{"formula": "BaLa2Zn3", "sg": "P4/mmm", "xc": "r²SCAN", "colour parameter L*": 83, "CIELAB a*": -4, "yellowness (b*)": 1, "CIELAB chroma": 4}
{"formula": "Sc4Pt2CuZn", "sg": "#166", "xc": "r²SCAN", "colour parameter L*": 65, "CIELAB a*": 13, "yellowness (b*)": 12, "CIELAB chroma": 18}